Computed values

Calculations on TiHfN in Cmmm (uniaxial strain ∥ [010]: -2.4%) with rev-vdW-DF2 yield an electronic DOS in a window of about ±0.2 eV centered on the Fermi energy of 0.442 states/eV per atom.